Pt3Sb (I4/mmm): calculated and measured properties

Lattice constant c: calculated: DFT (PBE) 17.32 Å | measured: 16.96 Å (D023)
Lattice constant a: calculated: DFT (PBE) 3.987 Å | measured: 3.94 Å (D023)